| Formula | Symmetry | System | Functional | Remark | Result |
|---|---|---|---|---|---|
| ScAgGe | - | (10-10) slab, thickness: approx. 8 Å, indexing: ordered cell, substitution: Au for outermost Ag | r2SCAN+rVV10 | - | vacuum work function 4.13 eV |
| tetragonal Ag4WO4(001) surface | I4/mmm | 9.7-Å-thick slab | revTPSS | - | IP 5.20 eV |
| trigonal TiW3Al2C2 | P3m1 | - | DFT (PBE) | doubtful: it includes the strain energy of another functional's geometry | E_form -0.25 eV atom⁻¹ |
| orthorhombic MgAl3 | Cmmm | Ga_Mg, 1/8 substitution | DFT (PBE) | doubtful | substitutional energy -0.15 eV |